Simulation summary

| Formula | Symmetry | System | Theory | ²⁷Al quadrupolar coupling constant [MHz] | Voronoi spin population of the atom [electrons] |
|---|---|---|---|---|---|
| alpha-aluminium oxide | #167 | point defect Cu_i, charge +2, spin 1/2, about Ci symmetry, nucleus: Al with 6 O at 1.81 to 1.99 Å and 1 Cu at 2.25 Å, 2.25 Å from the atom with the most spin, mean of 2 alike | DD-PBE0 on HSE06 geometries | -1.58 | -0.003 |